{"formula": "SnWO₅", "sg": "#107", "xc": "CHGNet 0.3.0 (machine-learned potential)", "lowest zone-center optical phonon frequency (negative if imaginary) [cm⁻¹]": -90.41}